[PET-OMAD-S+D3(BJ) (machine-learned potential)] alpha-cristobalite GeO2 in P41212, (001) surface, 9.1 Å film: surface energy = 1.72 J/m²
[PBEsol+D3(BJ)] 2H Cu3Al martensite (100) surface, thickness t = 4.2 Å (remark: doubtful: it includes the strain energy of another functional's geometry): surface energy = 2.38 J/m²
[PET-OMAD-S+D3(BJ) (machine-learned potential)] ordered In0.25Ga0.75N (010) surface in Cm, No. 8, thickness t = 4.9 Å: surface energy = 2.04 J/m²
[MACE-MPA-0 (machine-learned potential)] orthorhombic palladium monogermanide (100) surface, thickness t = 11.7 Å: surface energy = 1.27 J/m²
[PBE] Ga4P2AsSb (11-20) surface in R3m, No. 160, thickness t = 6.1 Å: surface energy = 0.56 J/m²
[SevenNet-l3i5 (machine-learned potential)] Mo3Al (010) surface in Immm, No. 71, thickness t = 4.4 Å: surface energy = 2.12 J/m²
[PBE] monoclinic hafnium dioxide (010) surface, thickness t = 10.4 Å (remark: doubtful: the cell's symmetry or starting geometry may have kept it from a lower structure): surface energy = 2.45 J/m²
[PBEsol] B2 nickel monoaluminide (110) surface, thickness t = 8.2 Å (remark: doubtful: it includes the strain energy of another functional's geometry): surface energy = 1.85 J/m²